First-principles data

According to r2SCAN+rVV10//rev-vdW-DF2, PH3 adsorbed on the Cu(111) surface (remark: the same calculation in rev-vdW-DF2 missed its lab check) has a binding energy to the surface (negative if bound) of -1.00 eV.